Crystal, System, Functional, Remark, Only stable charge state within the gap of amorphous In3GaZn2O8 [e]
interstitial H near the interface of amorphous HfO2 on amorphous In3GaZn2O8, "0.2 Å into the amorphous HfO2 from interface 1, bonded to 1 O at charge +1, bonded to 1 In + 1 Zn at charge -1", HSE06 hybrid DFT, one site in one model; shallow levels aren't counted, 1